Simulation summary

Within r2SCAN-D4/SMD//B3LYP-D4, the aqueous etch step in which water, assisted by NH3, cleaves the Si-Si bond of the Si cluster model SiH2F-SiH3 (3 additional explicit waters, etchant concentration 1 mol/L, associative mechanism, alternative to the lowest-energy path located) (remark: this method missed its lab check) is found to have a Gibbs energy of activation at 25 °C taken as the largest increase from the reactants or any preceding minimum of 44.7 kJ/mol.
Within LC-ωPBE-D3(BJ)/SMD//B3LYP-D4, the aqueous cleavage of the Si-Si bond of SiH(OSiH3)(SiH3)-SiH3 (a cluster model of silicon's native oxide) by acid hydrolysis with H3O⁺ (adduct-free direct pathway, 1 M etchant, 3 added explicit waters) (remark: this method missed its lab check; probably too high, as the hydronium must stay beside the bond) is found to have a Gibbs energy of activation at 25 °C taken as the largest increase from the reactants or any preceding minimum of 172.3 kJ/mol and a log10 of the reaction rate per bond in 1/s from the Eyring equation at 25 °C with 1 M etchant of -17.4.
rupture of the Si–O linkage of Si(OSiH3)2(OH)-OH (a molecular model of SiO2) on attack by HF together with H3PO4 in water (microsolvated by 3 additional H2O, c(preassociated etchant) = 1 mol/L, associative path) was studied in ωB97M-V/SMD//B3LYP-D4 (remark: this method missed its lab check), where its Gibbs energy of activation at 25 °C taken as the largest increase from the reactants or any preceding minimum equals 59.5 kJ/mol and its log10 of the pseudo-first-order Eyring rate constant per bond in s⁻¹ at 25 °C and 1 mol/L preassociated etchant equals 2.4.
Within r2SCAN-D4/SMD//B3LYP-D4, the aqueous cleavage of the Si-O bond of Si(OH)3-OPO(OH)2 (a cluster model of phosphosilicate glass) by HF with H3PO4 (associative alternative to the most favorable pathway found, 1 M etchant as a preformed complex, 3 added explicit waters) (remark: this method missed its lab check) is found to have a Gibbs energy of activation at 25 °C taken as the largest increase from the reactants or any preceding minimum of 45.1 kJ/mol.
the HF-mediated hydrolysis of the Si–Br bond on halogen-etched silicon in aqueous media (cluster model: Si(SiH3)3–Br) (explicit solvation by 3 further H2O, 1 mol dm⁻³ etchant, by an associative mechanism) was studied in ωB97M-V/C-PCM//B3LYP-D4 (remark: this method missed its lab check; another of the molecules may react from a side branch more easily; rough, as its top isn't a saddle), where its Gibbs energy of activation at 25 °C taken as the largest increase from the reactants or any preceding minimum equals 38.2 kJ/mol and its log10 of the reaction rate per bond in 1/s from the Eyring equation at 25 °C with 1 M etchant equals 6.1.
the aqueous oxidation of the Ge-Si bond of Ge(SiH3)2(OH)-SiH3 (a cluster model of SiGe) by H2O2 (3 further explicit waters, etchant at 1 mol/L, multistep oxidation) was studied in ωB97M-V/SMD//B3LYP-D4 (remark: this method missed its lab check; ωB97M-V's barriers for Ge and SiGe are far above those from measured etch rates), where its Gibbs energy of activation at 25 °C taken as the largest increase from the reactants or any preceding minimum equals 82.1 kJ/mol, its log10 of the reaction rate per bond in 1/s from the Eyring equation at 25 °C with 1 M etchant equals -1.6 and its Eyring log(k_2/M⁻¹ s⁻¹) per bond at 25 °C and infinite dilution equals -1.6.
the aqueous HCl etching step breaking the Ti-N bond of Ti(NH2)3-NHTi(NH2)3 (cluster model of nitrogen-rich titanium nitride) (1 M pre-complexed etchant, +3 explicit H2O, direct reaction, no adduct formed) was studied in PBE0-D3(BJ)/SMD//B3LYP-D4 (remark: this method missed its lab check; the metal has fewer neighbors than in many solids, so may react far more easily than its film; the metal may hold too few waters; ωB97M-V's barriers on metals are below measured ones; forms with a further bridge, which can be much lower, were left out), where its Gibbs energy of activation at 25 °C taken as the largest increase from the reactants or any preceding minimum equals 67.6 kJ/mol and its log10 of the pseudo-first-order Eyring rate constant per bond in s⁻¹ at 25 °C and 1 mol/L preassociated etchant equals 1.0.
Within PBE0-D3(BJ)/SMD//B3LYP-D4, the aqueous cleavage of the Si-Ge bond of SiH2-Ge on an edge of a ten-atom cage cut from silicon and capped with H, as on a (100) face, with Si elsewhere (a cluster model of SiGe) by HF (3 further explicit waters, etchant at 1 mol/L, associative path) (remark: this method missed its lab check; rough, as its top isn't a saddle; ωB97M-V's barriers for Ge and SiGe are far above those from measured etch rates) is found to have a Gibbs energy of activation at 25 °C taken as the largest increase from the reactants or any preceding minimum of 102.6 kJ/mol and a log10 of the reaction rate per bond in 1/s from the Eyring equation at 25 °C with 1 M etchant of -5.2.
the aqueous NbO(OH)2-ONbO(OH)2 + F⁻ reaction (Nb–O cleavage, Nb2O5 cluster model) (extra explicit waters: 3, etchant: 1 M, path: new group binds to the metal first) was studied in LC-ωPBE-D3(BJ)/SMD//B3LYP-D4 (remark: this method missed its lab check; rough, as its top isn't a saddle; the metal has fewer neighbors than in many solids, so may react far more easily than its film; the metal may hold too few waters; ωB97M-V's barriers on metals are below measured ones; forms with a further bridge, which can be much lower, were left out), where its Gibbs energy of activation at 25 °C taken as the largest increase from the reactants or any preceding minimum equals 40.0 kJ/mol and its log10 of the reaction rate per bond in 1/s from the Eyring equation at 25 °C with 1 M etchant equals 5.8.
Within ωB97M-V/SMD//B3LYP-D4, the aqueous cleavage of the Si-O bond of Si(OH)3-OGe(OH)3 (a cluster model of SiGe's oxide) by HF with H3PO4 (microsolvated by 3 additional H2O, c(preassociated etchant) = 1 mol/L, associative path) (remark: this method missed its lab check) is found to have a Gibbs energy of activation at 25 °C taken as the largest increase from the reactants or any preceding minimum of 59.5 kJ/mol and a log10 of the pseudo-first-order Eyring rate constant per bond in s⁻¹ at 25 °C and 1 mol/L preassociated etchant of 2.4.
Within ωB97M-V/C-PCM//B3LYP-D4, Si–Ge bond cleavage in Si(GeH3)(OH)2-GeH3 (a cluster model of SiGe) by HF2⁻ in aqueous solution (1 extra explicit H2O, etchant concentration 1 mol/L, stepwise via adduct) (remark: this method missed its lab check; with so few waters the barrier may be far off; ωB97M-V's barriers for Ge and SiGe are far above those from measured etch rates) is found to have a Gibbs energy of activation at 25 °C taken as the largest increase from the reactants or any preceding minimum of 43.6 kJ/mol and a log10 of the reaction rate per bond in 1/s from the Eyring equation at 25 °C with 1 M etchant of 5.2.
Within PBE0-D3(BJ)/SMD//B3LYP-D4, the aqueous cleavage of the Si-O bond of Si(OSiH3)2(OH)-OH (a cluster model of SiO2) by HF2⁻ with NH4⁺ (3 further explicit waters, etchant at 1 mol/L, its parts already together, associative path) (remark: this method missed its lab check) is found to have a Gibbs energy of activation at 25 °C taken as the largest increase from the reactants or any preceding minimum of 57.4 kJ/mol and a log10 of the pseudo-first-order Eyring rate constant per bond in s⁻¹ at 25 °C and 1 mol/L preassociated etchant of 2.7.
Within ωB97M-V/SMD//B3LYP-D4, the aqueous cleavage of the Si-O bond of Si(OH)3-OB(OH)3⁻ (a cluster model of borosilicate glass) by H3PO4 with H3O⁺ (associative alternative to the most favorable pathway found, 1 M etchant as a preformed complex, 3 added explicit waters) (remark: this method missed its lab check) is found to have a Gibbs energy of activation at 25 °C taken as the largest increase from the reactants or any preceding minimum of 57.1 kJ/mol.
the aqueous-phase reaction in which peroxyacetic acid oxidizes the Si–H bond of the silicon model cluster SiH2(SiH3)–H (3 additional explicit water molecules, 1 M etchant, single-step oxidation) was studied in ωB97M-V/SMD//B3LYP-D4 (remark: this method missed its lab check), where its Gibbs energy of activation at 25 °C taken as the largest increase from the reactants or any preceding minimum equals 141.8 kJ/mol, its log10 of the reaction rate per bond in 1/s from the Eyring equation at 25 °C with 1 M etchant equals -12.1 and its Eyring log(k_2/M⁻¹ s⁻¹) per bond at 25 °C and infinite dilution equals -12.1.
Si–C bond cleavage in the SiC or SiCO cluster model Si(OH)F2-CH2SiH3 by NH2O⁻ in aqueous solution (explicit solvation by 3 further H2O, 1 mol dm⁻³ etchant, by an associative mechanism) was studied in DLPNO-CCSD(T)/CBS//B3LYP-D4 plus ωB97M-V/SMD solvation (remark: this method missed its lab check), where its ΔG‡(25 °C, largest rise from reactants or any earlier minimum, incl. off-path) equals 125.8 kJ/mol and its log10 of the reaction rate per bond in 1/s from the Eyring equation at 25 °C with 1 M etchant equals -9.2.
the aqueous reaction of HCl with GeF3-NHGe(OH)3 (a model cluster for the oxidised surface of germanium nitride) that breaks the Ge–N bond (associative alternative to the most favorable pathway found, 1 M etchant as a preformed complex, 3 added explicit waters) was studied in PBE0-D3(BJ)/SMD//B3LYP-D4 (remark: this method missed its lab check; rough, as a constrained structure stands in for a saddle), where its Gibbs energy of activation at 25 °C taken as the largest increase from the reactants or any preceding minimum equals 45.8 kJ/mol.
Within LC-ωPBE-D3(BJ)/SMD//B3LYP-D4, the reaction in which aqueous H2O2 oxidizes the silicon–silicon bond of the SiF3-Si(SiH3)(GeH3)2 cluster model for SiGe (3 additional explicit water molecules, 1 M etchant, stepwise oxidation) (remark: this method missed its lab check) is found to have a Gibbs energy of activation at 25 °C taken as the largest increase from the reactants or any preceding minimum of 85.3 kJ/mol and a log10 of the reaction rate per bond in 1/s from the Eyring equation at 25 °C with 1 M etchant of -2.2.
Within ωB97M-V/SMD//B3LYP-D4, the aqueous cleavage of the Si-N bond of SiCl(OH)2-NHSiH3 (a cluster model of nitride with leftover Cl) by HF with HCl (3 further explicit waters, etchant at 1 mol/L, its parts already together, associative path) (remark: this method missed its lab check; ωB97M-V's Si-N barriers are far below those from measured etch rates) is found to have a Gibbs energy of activation at 25 °C taken as the largest increase from the reactants or any preceding minimum of 39.6 kJ/mol and a log10 of the pseudo-first-order Eyring rate constant per bond in s⁻¹ at 25 °C and 1 mol/L preassociated etchant of 5.9.
Within ωB97M-V/C-PCM//B3LYP-D4, Si-N hydrolysis at SiF2-NH in the silicon nitride model ring SiF2NH(SiH2NH)3 (aq) (associative reaction in pure water with 3 more waters included explicitly) (remark: this method missed its lab check; ωB97M-V's Si-N barriers are far below those from measured etch rates) is found to have a Gibbs energy of activation at 25 °C taken as the largest increase from the reactants or any preceding minimum of 45.7 kJ/mol and a log10 of the pseudo-first-order Eyring rate constant per bond in s⁻¹ at 25 °C in pure water of 4.8.
the aqueous cleavage of the Ta-O bond of TaO(OH)2-OTaO(OH)2 (a cluster model of Ta2O5) by acid hydrolysis with H3O⁺ (6 further explicit waters, etchant at 1 mol/L, hydrolysis) was studied in ωB97M-V/C-PCM//B3LYP-D4 (remark: this method missed its lab check; the metal has fewer neighbors than in many solids, so may react far more easily than its film; the metal may hold too few waters; ωB97M-V's barriers on metals are below measured ones; forms with a further bridge, which can be much lower, were left out), where its Gibbs energy of activation at 25 °C taken as the largest increase from the reactants or any preceding minimum equals 86.0 kJ/mol and its log10 of the reaction rate per bond in 1/s from the Eyring equation at 25 °C with 1 M etchant equals -2.3.
Within ωB97M-V/SMD//B3LYP-D4, the aqueous cleavage of the Si-O bond of Si(C2H5)(CH3)2-OSiH3 (a cluster model of a silylated oxide or low-k film) by HF (3 further explicit waters, etchant at 1 mol/L, direct path with no adduct) (remark: this method missed its lab check) is found to have a Gibbs energy of activation at 25 °C taken as the largest increase from the reactants or any preceding minimum of 105.2 kJ/mol, a log10 of the reaction rate per bond in 1/s from the Eyring equation at 25 °C with 1 M etchant of -5.6 and an Eyring log(k_2/M⁻¹ s⁻¹) per bond at 25 °C and infinite dilution of -5.6.
the aqueous-phase reaction of HF2⁻ with SiH(SiH3)2-SiH3 (Si cluster model) that breaks the Si-Si bond (6 additional explicit waters, etchant concentration 1 mol/L, associative mechanism, alternative to the lowest-energy path located) was studied in ωB97M-V/SMD//B3LYP-D4 (remark: this method missed its lab check), where its Gibbs energy of activation at 25 °C taken as the largest increase from the reactants or any preceding minimum equals 135.1 kJ/mol.
Within LC-ωPBE-D3(BJ)/SMD//B3LYP-D4, the aqueous In(NH2)2(NH3)-NHIn(NH2)2(NH3) + F⁻ reaction (In–N cleavage, InN cluster model) (extra explicit waters: 3, etchant: 1 M, path: new group binds to the metal first) (remark: this method missed its lab check; the metal has fewer neighbors than in many solids, so may react far more easily than its film; the metal may hold too few waters; ωB97M-V's barriers on metals are below measured ones; forms with a further bridge, which can be much lower, were left out) is found to have a Gibbs energy of activation at 25 °C taken as the largest increase from the reactants or any preceding minimum of 51.0 kJ/mol and a log10 of the reaction rate per bond in 1/s from the Eyring equation at 25 °C with 1 M etchant of 3.9.
Within ωB97M-V/SMD//B3LYP-D4, Si–N bond scission in aqueous Si(NH2)3-NHSi(CH3)3, a molecular model of SiCN, by H2O with the aid of H3PO4 (explicit solvation by 3 further H2O, 1 mol dm⁻³ etchant, by an associative mechanism) (remark: this method missed its lab check; probably overstates the barrier, as another protonated group would leave first; another of the molecules may react from a side branch more easily; rough, as its top isn't a saddle; ωB97M-V's Si-N barriers are far below those from measured etch rates) is found to have a ΔG‡(25 °C, largest rise from reactants or any earlier minimum, incl. off-path) of 40.5 kJ/mol and a log10 of the reaction rate per bond in 1/s from the Eyring equation at 25 °C with 1 M etchant of 5.7.